Calculated properties

At the WC level, TaFePt₂ in No. 139 (all spins aligned parallel) shows a volume of 14.6 Å³ per atom.